Simulation summary

## anatase titanium dioxide (I4_1/amd, tetragonal), tin substitutional on titanium, most favourable atomic arrangement for each defect charge
HSE06 hybrid DFT results
remark: an unsure charge correction; the supercell may bias an open shell's anisotropy; not checked against measurements
ΔE_form at ε_vol = +1.5% (hydrostatic), q = +1, E_F at VBM: -163 meV
change in defect formation energy at +2% biaxial strain in the (001) plane for charge state +1, with the Fermi level at the VBM: -162 meV
ΔE_form (+1% strain, uniaxial stress ∥ [100], q = +1, E_F at VBM, most stable orientation): -66 meV